According to r2SCAN, an In atom (bonded to 6 O; 3.88 Å from the defect) at an O vacancy holding two H (charge +2; as one H on metal and a hydroxyl; the missing O was bonded to 2 In and 1 Zn; nearest metals In at 2.1 Å, Zn at 2.1 Å, In at 2.2 Å, Ga at 2.9 Å and Zn at 3.4 Å) in amorphous InGaZnO4 (cooled at 3 K/ps) (remark: not checked against measurements; a learned potential made the glass; without the cell's charged background, about 0.2 eV higher per unit of positive charge; with the core hole its sign may differ) has an In 1s binding energy shift without final-state effects, relative to the In average in the defect-free film of -0.03 eV and a ΔE_B(In 1s, initial state) with respect to the same site in the defect-free cell of 0.09 eV.